Ca₄TaNbN₆ (No. 5)
functional: HSE06
formation enthalpy: -1.26 eV/atom

PtNiCuAl3 (P3m1)
functional: r²SCAN
formation enthalpy: -0.67 eV/atom

BaCa₃Pd (No. 221)
functional: HSE06
remark: doubtful: it includes the strain energy of another functional's geometry
formation enthalpy: -0.35 eV/atom

SnPb2SiO8 (C2/m)
functional: LAK
remark: doubtful: it includes the strain energy of another functional's geometry
formation enthalpy: -1.63 eV/atom